DFT results

e + ZnCl2(CO) → CO + ZnCl2+ + 2e (dissociative ionization, gas phase) was studied in B2GP-PLYP-D3(BJ)//ωB97X-D3(BJ) (remark: not checked against measurements), where its thermochemical threshold at 0 K equals 11.87 eV.

the gas-phase electron-impact dissociative ionization OsO + e⁻ → Os⁺ + O + 2e⁻ was studied in r²SCAN-D4//ωB97X-D3(BJ) (remark: not checked against measurements; a ground state's spin is unsure; lacks the spin-orbit correction), where its thermochemical threshold at 0 K equals 13.80 eV.

Within B2GP-PLYP-D3(BJ)//ωB97X-D3(BJ), the gas-phase EI fragmentation GeClBr2 + e⁻ → [GeClBr]⁺ + Br + 2e⁻ (remark: not checked against measurements) is found to have a thermochemical threshold at 0 K of 11.26 eV.

Within PBE0-D3(BJ)//ωB97X-D3(BJ), the gas-phase dissociative ionization e⁻ + BMe2(OCH2CF3) → BMe2⁺ + OCH2CF3 + 2 e⁻ (remark: not checked against measurements) is found to have a thermochemical threshold at 0 K of 11.74 eV.

the gas-phase dissociative ionization e⁻ + Si(OMe)2(OiPr) → Si(OMe)2 + OiPr⁺ (rearranged) + 2 e⁻ was studied in ωB97M-V//ωB97X-D3(BJ) (remark: not checked against measurements), where its thermochemical threshold at 0 K equals 8.26 eV.

the electron-induced heterolytic cleavage RhO2 → RhO⁺ + O⁻ in the gas phase was studied in PBE0-D3(BJ)//ωB97X-D3(BJ) (remark: not checked against measurements), where its thermochemical threshold at 0 K equals 11.29 eV.

the gas-phase DEA channel W(NO) + e⁻ → W⁻ + NO was studied in CCSD(T)//ωB97X-D3(BJ) (remark: not checked against measurements; some of this molecule's thresholds have a large triples correction; a ground state's spin is unsure), where its thermochemical threshold at 0 K equals 1.81 eV.

the gas-phase ion-pair formation e⁻ + MoCp2Cl2 → MoCp2Cl⁺ + Cl⁻ + e⁻ was studied in B2GP-PLYP-D3(BJ)//ωB97X-D3(BJ) (remark: not checked against measurements; a ground state's spin is unsure), where its thermochemical threshold at 0 K equals 5.64 eV.

Within B2GP-PLYP-D3(BJ)//ωB97X-D3(BJ), the dissociative (e,2e) reaction of gas-phase CH2FCHF2 leading to atomic F and rearranged CHF2CH2⁺ (parent molecule: 1,1,2-trifluoroethane) (remark: this method's mean absolute error is over its lab check's limit) is found to have a thermochemical threshold at 0 K of 12.23 eV.

the gas-phase dissociative electron attachment e⁻ + TiCpBr2 → TiBr2 + Cp⁻ was studied in ωB97M-V//ωB97X-D3(BJ) (remark: not checked against measurements), where its thermochemical threshold at 0 K equals 2.12 eV.

Within PBE0-D3(BJ)//ωB97X-D3(BJ), the gas-phase ion-pair formation e⁻ + Ir(Me-amd)(CO) → Ir(Me-amd)⁻ (rearranged) + CO⁺ + e⁻ (Me-amd: N,N'-dimethylacetamidinato) (remark: not checked against measurements; includes a large, rough spin-orbit shift) is found to have a thermochemical threshold at 0 K of 16.60 eV.

the gas-phase dissociative ionization e⁻ + Rh(thd)(CO) → Rh(CO) + thd⁺ (rearranged) + 2 e⁻ (thd: 2,2,6,6-tetramethyl-3,5-heptanedionato) was studied in ωB97M-V//ωB97X-D3(BJ) (remark: not checked against measurements), where its thermochemical threshold at 0 K equals 9.46 eV.

Within r²SCAN-D4//ωB97X-D3(BJ), dissociative electron capture by LaCl2(SH) in the gas phase giving LaCl2 + SH⁻ (remark: not checked against measurements) is found to have a thermochemical threshold at 0 K of 1.69 eV.

e + Rh(NH2)(OAc)2 → OAc + Rh(NH2)(OAc)+ + 2e (dissociative ionization, gas phase) was studied in r²SCAN-D4//ωB97X-D3(BJ) (remark: not checked against measurements), where its thermochemical threshold at 0 K equals 10.94 eV.

Within r²SCAN-D4//ωB97X-D3(BJ), the gas-phase electron-impact dissociative ionization Ni(allyl) + e⁻ → Ni⁺ + allyl + 2e⁻ (remark: not checked against measurements) is found to have a thermochemical threshold at 0 K of 10.34 eV.

Within CCSD(T)//ωB97X-D3(BJ), the gas-phase dissociative electron attachment e⁻ + PH2(NEtMe) → PH(NEtMe)⁻ + H (remark: not checked against measurements) is found to have a thermochemical threshold at 0 K of 2.34 eV.

the gas-phase ion-pair formation e⁻ + SiMeI3 → SiI3⁻ + CH3⁺ + e⁻ was studied in PBE0-D3(BJ)//ωB97X-D3(BJ) (remark: not checked against measurements), where its thermochemical threshold at 0 K equals 10.36 eV.

the gas-phase dissociative electron attachment e⁻ + WO(NH2) → W(NH2) + O⁻ was studied in B2GP-PLYP-D3(BJ)//ωB97X-D3(BJ) (remark: not checked against measurements; a ground state's spin is unsure), where its thermochemical threshold at 0 K equals 6.17 eV.

the gas-phase ion-pair formation e⁻ + HfCp(NMe2)2 → Hf(NMe2)2⁺ + Cp⁻ + e⁻ was studied in B2GP-PLYP-D3(BJ)//ωB97X-D3(BJ) (remark: not checked against measurements), where its thermochemical threshold at 0 K equals 8.19 eV.

Within r²SCAN-D4//ωB97X-D3(BJ), the gas-phase dissociative electron attachment e⁻ + MoO2(NMe2)2 → MoO(NMe2)2 + O⁻ (remark: not checked against measurements) is found to have a thermochemical threshold at 0 K of 5.57 eV.

Within PBE0-D3(BJ)//ωB97X-D3(BJ), the gas-phase dissociative electron attachment e⁻ + BCl2(NEtMe) → BCl2⁻ + NEtMe (remark: not checked against measurements) is found to have a thermochemical threshold at 0 K of 3.99 eV.

Within B2GP-PLYP-D3(BJ)//ωB97X-D3(BJ), the gas-phase DEA channel Li(OAc) + e⁻ → Li⁻ + OAc (remark: not checked against measurements) is found to have a thermochemical threshold at 0 K of 4.70 eV.

Within ωB97M-V//ωB97X-D3(BJ), the gas-phase dissociative ionization e⁻ + AsH(iPr) → As(iPr) + H⁺ + 2 e⁻ (remark: not checked against measurements) is found to have a thermochemical threshold at 0 K of 16.38 eV.

the gas-phase electron-impact dissociative ionization e + CH2FCH=CH2 → H⁺ + CH2FCCH2 + 2e (parent molecule: 3-fluoropropene) was studied in CCSD(T)//ωB97X-D3(BJ), where its thermochemical threshold at 0 K equals 18.26 eV.

the electron-induced heterolytic cleavage TeHCl → TeH⁺ + Cl⁻ in the gas phase was studied in PBE0-D3(BJ)//ωB97X-D3(BJ) (remark: not checked against measurements), where its thermochemical threshold at 0 K equals 8.05 eV.

Within ωB97M-V//ωB97X-D3(BJ), the gas-phase dissociative electron attachment e⁻ + Zn(NMe2)2 → Zn(NMe2)⁻ + NMe2 (remark: not checked against measurements) is found to have a thermochemical threshold at 0 K of 1.55 eV.

Within ωB97M-V//ωB97X-D3(BJ), the gas-phase dissociative ionization e⁻ + BMe(OiPr) → BMe⁺ + OiPr + 2 e⁻ (remark: not checked against measurements) is found to have a thermochemical threshold at 0 K of 13.42 eV.

Within B2GP-PLYP-D3(BJ)//ωB97X-D3(BJ), the electron-induced heterolytic cleavage TaClBr2 → TaBr2⁺ + Cl⁻ in the gas phase (remark: not checked against measurements; a ground state's spin is unsure) is found to have a thermochemical threshold at 0 K of 8.76 eV.

the gas-phase dissociative ionization e⁻ + SiMe2(NHSiMe3) → SiMe2⁺ + NHSiMe3 + 2 e⁻ was studied in CCSD(T)//ωB97X-D3(BJ) (remark: not checked against measurements), where its thermochemical threshold at 0 K equals 11.57 eV.

electron-impact dissociative attachment of BCl2 gas forming BCl and Cl⁻ was studied in CCSD(T)//ωB97X-D3(BJ) (remark: not checked against measurements), where its thermochemical threshold at 0 K equals -0.23 eV.

the gas-phase dissociative electron attachment e⁻ + In(OiPr) → In + OiPr⁻ was studied in ωB97M-V//ωB97X-D3(BJ) (remark: not checked against measurements), where its thermochemical threshold at 0 K equals 1.72 eV.

the gas-phase dissociative ionization e⁻ + Mn(CO)4 → Mn(CO)3 + CO⁺ + 2 e⁻ was studied in B2GP-PLYP-D3(BJ)//ωB97X-D3(BJ) (remark: not checked against measurements; the double hybrid and the other functionals disagree; a ground state's spin is unsure; spin-contaminated), where its thermochemical threshold at 0 K equals 16.20 eV.